HSE06 run on trigonal SrGaSiH [P3m1, #156] finished: calculated E_g (direct) = 1.73 eV, bandgap calculated with spin–orbit coupling (SOC) = 0.95 eV
r²SCAN+rVV10 run on rhombohedral ZrB (zirconium monoboride) [R-3m, #166] finished: formation energy from the elements = -0.77 eV/atom